Computed values

[PET-OMat-S (machine-learned potential)] Ni₃Si₂ (space group P-6m2): formation energy from the elements = -0.44 eV atom⁻¹ [experiment: Ni3Si2 (Cmc21): formation enthalpy -232.3 kJ/mol (298 K)]
[r2SCAN] LaLuO₃ (space group P3m1), on the lattice of LaScO3: calculated bandgap = 4.57 eV [experiment: unstrained LaLuO3 (perovskite, Pnma): optical gap 5.6 eV]
[PBE] TaV2MoSe6 (space group R3): formation energy from the elements = -0.56 eV atom⁻¹
[MACE-MPA-0 (machine-learned potential)] Sc3BiO6 (space group R32), R3 order with 38% unlike pairs: transverse elastic wave velocity in the polycrystal = 3.323 km/s, ΘD (elastic) = 469.2 K